Computed values

PBE run on orthorhombic BaPbTi2O6 [No. 25] finished: ΔH_f = -2.68 eV/atom
optB88-vdW run on trigonal TiSn4S8Se2 [No. 156] (remark: doubtful: it includes the strain energy of another functional's geometry) finished: ΔH_f = -0.66 eV/atom
r2SCAN run on orthorhombic Cd5SSe3Te [No. 44] finished: ΔH_f = -0.72 eV/atom
PBE+D3(BJ) run on monoclinic As2Sb2Se3Te3 [No. 8] finished: ΔH_f = -0.11 eV/atom
MACE-MPA-0 (machine-learned potential) run on orthorhombic Al3PN2 [No. 36] finished: ΔH_f = -1.06 eV/atom
LDA run on orthorhombic CdSnSTe [No. 38] finished: ΔH_f = -0.39 eV/atom
BLYP run on monoclinic HfMo3N4 [No. 10] finished: ΔH_f = -0.79 eV/atom
PET-OMAD-S+D3(BJ) (machine-learned potential) run on β-Ge3N4 [P63/m] finished: ΔH_f = -0.27 eV/atom; vs experimental value: Ge3N4 (phase not stated): formation enthalpy -67 kJ/mol (298 K)
LDA run on rhombohedral AlBNAs [No. 160] finished: ΔH_f = -0.83 eV/atom
rev-vdW-DF2 run on rhombohedral PbSnTe3 [No. 160] finished: ΔH_f = -0.20 eV/atom
PBE run on monoclinic Ga4Al3As7 [No. 8], Cm order with 52% unlike pairs finished: ΔH_f = -0.40 eV/atom
PET-OMat-S (machine-learned potential) run on Ti3Ru2Al3 [Pmm2] finished: ΔH_f = -0.49 eV/atom
PBE run on trigonal TaSiC2 [No. 156] (remark: doubtful: it includes the strain energy of another functional's geometry) finished: ΔH_f = 0.00 eV/atom
PBE run on orthorhombic InCrO3 [No. 33] finished: ΔH_f = -1.72 eV/atom
LAK run on trigonal TaMoN2 [No. 164] finished: ΔH_f = -0.66 eV/atom
PBEsol run on tetragonal MnCo7 [No. 123] finished: ΔH_f = 0.06 eV/atom
r2SCAN run on trigonal PdCuAl2 [No. 164] (remark: doubtful: it includes the strain energy of another functional's geometry) finished: ΔH_f = -0.30 eV/atom
LDA run on orthorhombic TiMoSi4 [No. 67] (remark: doubtful: it includes the strain energy of another functional's geometry) finished: ΔH_f = -0.53 eV/atom
PBE run on Ca5Co17Ge6Si2 [Amm2] finished: ΔH_f = -0.23 eV/atom
PBE run on orthorhombic Li4CoTl [No. 69] finished: ΔH_f = 0.01 eV/atom
TPSS run on In5NSb4 [R3m] (remark: doubtful: it includes the strain energy of another functional's geometry) finished: ΔH_f = 0.18 eV/atom
PBEsol run on α-NaS finished: ΔH_f = -0.85 eV/atom; vs experimental value: formation enthalpy -94.9 kcal/mol for Na2S2, or -1.03 eV/atom (298 K)
PBE run on trigonal CoPt2Ni2Si4 [No. 156] finished: ΔH_f = -0.31 eV/atom
PBE+D3 run on trigonal Ga4TeSeS2 [No. 156] finished: ΔH_f = -0.59 eV/atom